First-principles data

Calculations on half-Heusler YPtSb with DFT (PBEsol) yield an elastic shear modulus of 53 GPa and a modulus of elasticity in tension of 137 GPa. Calculations on NaCl-type NaH with DFT (r2SCAN) yield an elastic shear modulus of 22 GPa and a modulus of elasticity in tension of 50 GPa. With DFT (r2SCAN), we obtain for SbO2(OH) in No. 14 an elastic shear modulus of 34 GPa and a modulus of elasticity in tension of 90 GPa. With DFT (r2SCAN), we obtain for Hf5Te4 in I4/m an elastic shear modulus of 37 GPa and a modulus of elasticity in tension of 98 GPa. With r2SCAN+U+rVV10, we obtain for Bi2CuO4 in P4/ncc an elastic shear modulus of 29 GPa and a modulus of elasticity in tension of 76 GPa. With DFT (r2SCAN), we obtain for cubic BaF2 in Fm-3m an elastic shear modulus of 26 GPa and a modulus of elasticity in tension of 67 GPa. Experiment gives it a shear modulus of 25.1 GPa (fluorite) and a Young's modulus of 65.4 GPa (298 K, Hill average of single-crystal elastic constants). With DFT (r2SCAN), we obtain for CrNiP in Pnma an elastic shear modulus of 98 GPa and a modulus of elasticity in tension of 247 GPa. Calculations on Sr3ZnAs2O9 in No. 164 with DFT (r2SCAN) yield an elastic shear modulus of 93 GPa and a modulus of elasticity in tension of 231 GPa. With DFT (r2SCAN), we obtain for Hf3CuGa3 in No. 12 an elastic shear modulus of 77.3 GPa and a modulus of elasticity in tension of 195 GPa. With DFT (r2SCAN), we obtain for CaAu3Si in P4/nmm an elastic shear modulus of 23 GPa and a modulus of elasticity in tension of 65 GPa. Calculations on Sc2Fe3Ir in No. 166 with DFT (r2SCAN) yield an elastic shear modulus of 79 GPa and a modulus of elasticity in tension of 200 GPa. With DFT (r2SCAN), we obtain for MnPt7 in No. 225 an elastic shear modulus of 72 GPa and a modulus of elasticity in tension of 197 GPa. With DFT (r2SCAN), we obtain for NdCr4Al8 in No. 139 an elastic shear modulus of 84 GPa and a modulus of elasticity in tension of 196 GPa. Calculations on Th2Zn17-type Sm2Fe15Al2 in R-3m with DFT (r2SCAN) yield an elastic shear modulus of 63 GPa and a modulus of elasticity in tension of 162 GPa. With DFT (r2SCAN), we obtain for Tb5GeSi2 in No. 140 (no spin) an elastic shear modulus of 36.4 GPa and a modulus of elasticity in tension of 92.4 GPa. Calculations on Ba5Bi3O in I4/mcm with r2SCAN+rVV10 yield an elastic shear modulus of 20 GPa and a modulus of elasticity in tension of 49 GPa. With r2SCAN+rVV10, we obtain for BaSi6N8 in No. 44 an elastic shear modulus of 115 GPa and a modulus of elasticity in tension of 283 GPa. With r2SCAN+U, we obtain for LaBi3Ni4O12 in No. 1 an elastic shear modulus of 64 GPa and a modulus of elasticity in tension of 167 GPa. Calculations on GdYAl in No. 62 with DFT (r2SCAN) yield an elastic shear modulus of 25.1 GPa and a modulus of elasticity in tension of 65 GPa. With DFT (r2SCAN), we obtain for Ti6Ga2P in P-62m an elastic shear modulus of 83 GPa and a modulus of elasticity in tension of 207 GPa. Calculations on VSn2 in No. 70 with DFT (r2SCAN) yield an elastic shear modulus of 51 GPa and a modulus of elasticity in tension of 123 GPa. With r2SCAN+rVV10, we obtain for Sc7Rh2Se2 in No. 44 an elastic shear modulus of 42 GPa and a modulus of elasticity in tension of 110 GPa. Calculations on Ti2Ta2NbC5 in No. 160 with DFT (r2SCAN) yield an elastic shear modulus of 214 GPa and a modulus of elasticity in tension of 519 GPa. With DFT (r2SCAN), we obtain for V2Mn3CoGa2 in R3m an elastic shear modulus of 54 GPa and a modulus of elasticity in tension of 141 GPa.